Computed values

At the r2SCAN level, Mn substituting for Al at the coincidence interface of RhAl(110) with O-terminated α-quartz SiO2(0001) (one solute atom per 1.25 nm², matched at 10:6 surface cells, rotated by 0°, SiO2 strained by 0.9% and -1.1%) (remark: not checked against measurements; an idealized interface, with no sites tried inside the SiO2; the partner has distorted) shows an E_seg,min (from a substitutional site in bulk RhAl, negative if bound) of 0.38 eV.

At the r²SCAN on PBEsol geometries level, randomly placed Zr atoms on Cu sites in Cu (Fm-3m) (5.8 per 100 lattice sites) shows a N(EF) of 0.36 states/(eV atom).

According to transition-state theory with Eckart tunneling on ωB97M-V//ωB97X-D3(BJ), the gas-phase proton-transfer reaction TiFI3 + HF → TiF2I2 + HI (remark: this method missed its lab check on rates) has a log10 of the bimolecular rate constant in cm³/(molecule·s) at 100 °C (high-pressure limit) of -17.2, a log10 of the bimolecular rate constant in cm³/(molecule·s) at 200 °C (high-pressure limit) of -16.2, a log10 of the bimolecular rate constant in cm³/(molecule·s) at 300 °C (high-pressure limit) of -15.5 and a log10 of the bimolecular rate constant in cm³/(molecule·s) at 400 °C (high-pressure limit) of -15.0.

According to r2SCAN, Ca migration by the vacancy mechanism in HfB2 (P6/mmm) (on Hf's site, paired with a vacancy of Hf) (remark: this method missed its lab check; may not be converged with the cell's size) has an extrinsic diffusion activation energy (fixed vacancy concentration) of 6.66 eV.

According to HSE06+D3(BJ), a near-interface oxygen vacancy in the a-Al2O3/SnO(001) stack (4.9 Å into the amorphous Al2O3 from interface 2, at a site bonded to 3 Al) (remark: one site in one model; one charge is only metastable; a lower structure may be missing; this method missed its lab check) has an Et − Ev (+2/+1), SnO of 0.81 eV, an energy from the +2/+1 defect transition level up to the SnO CBM of -0.56 eV, a thermodynamic transition level ε(+2/+1) relative to the valence band maximum of amorphous Al2O3 of 4.17 eV and a trap depth below the conduction band of amorphous Al2O3, +2/+1 transition of 1.27 eV.

According to r2SCAN, cubic beryllium selenide (F-43m) (in tension along [100], other stresses relaxed) has a true stress σ at a tensile strain of 15% of 16.7 GPa, a true stress σ at a tensile strain of 17.5% of 19.3 GPa, a true stress σ at a tensile strain of 20% of 21.7 GPa, a true stress σ at a tensile strain of 22.5% of 24.1 GPa, a true stress σ at a tensile strain of 25% of 26.2 GPa and a true stress σ at a tensile strain of 27.5% of 28.2 GPa.

According to r2SCAN, a Mn–Be defect pair (Mn_Ga–Be_i) in wurtzite gallium(III) nitride (P63mc) (charge +1, Cs symmetry, local vibrational mode: the 5th highest of 7, in a phonon gap) has a fraction of the mode's kinetic energy localized on the defect's Be atom of 0.50, a fraction of the mode's kinetic energy on one N atom 1.73 Å from the defect Be atom of 0.17, a mode kinetic energy fraction on N at 1.66 Å from the defect Be atom (higher value of 2 such neighbors) of 0.07, a KE(N)/KE(mode) for N at 1.66 Å from defect Be (lower ratio of 2 such atoms) of 0.05, a fraction of the mode's kinetic energy on a Ga atom 2.27 Å from the defect's Be atom of 0.04 and a fraction of the mode's kinetic energy on a Ga atom 2.26 Å from the defect's Be atom of 0.04.

According to r2SCAN, Be incorporated on the Ta sublattice (Be_Ta) in tetragonal N3Ta4 (I4/mmm) (vacancy-ordered rock-salt structure, the lowest of the inequivalent sites) (remark: not checked against measurements; the ideal crystal is unstable in this method) has a solution energy of Be relative to bulk Be and bulk Ta of 1.27 eV.

According to r²SCAN with HSE06 band edges, Cu incorporated on the Zr sublattice (Cu_Zr) in ordered Hf0.5Zr0.5O2 (Cmmm) (in the growth that favours it most, with chemical potentials relative to the elements of -0.47 eV for Cu and -9.04 eV for Zr) (remark: the host itself is unstable; the chemical potentials are unsure; not checked against measurements) has a defect formation energy ΔHD,q (q = -3, EF = EV) of 9.76 eV and a defect formation energy at mid-gap of 0.76 eV.

According to HSE06 on r²SCAN geometries, a Zn atom (bonded to 3 O and 1 H; to 4 O without the defect; 1.89 Å from the defect) at an O vacancy with one H 3.4 Å away (charge -1; as H on metal; the missing O was bonded to 1 Ga and 3 Zn; the metals nearest to the vacant site are Zn at 1.5 Å, Ga at 1.6 Å, Zn at 2.8 Å, Zn at 3.3 Å and Zn at 3.4 Å) in a-InGaZnO (In:Ga:Zn = 1:1:2) (remark: such values missed their lab check; a learned potential made the glass; metals trap two of the electrons, and in HSE06 such forms are almost never as stable as charge +1) has a nuclear quadrupole coupling constant C_Q of ⁶⁷Zn of 29.7 MHz.

At the r²SCAN on r²SCAN+rVV10 geometries level, the reaction Ge-Se + HF → Ge-F + H-Se of one molecule with one Ge-Se bond in amorphous GeSe2 (mean over 3 typical bonds) (remark: barely checked against measurements; a learned potential made the glass; probably about 0.2 eV too low, to judge by coupled cluster on molecules; a higher saddle may lie on the way) shows a ΔE‡ relative to the molecule's lowest minimum beside the bond of 1.33 eV.

According to harmonic transition-state theory on rev-vdW-DF2, the loss of one H atom from adsorbed SiHBr2 to the W(110) surface, leaving SiBr2* and H* (remark: this method missed its lab check on barriers; a reactant or product has no intact minimum; further bonds break past the saddle) has a decadic logarithm of the forward rate coefficient in s⁻¹ at 200 °C of 12.7, a decadic logarithm of the forward rate coefficient in s⁻¹ at 300 °C of 12.8 and a decadic logarithm of the forward rate coefficient in s⁻¹ at 400 °C of 13.0.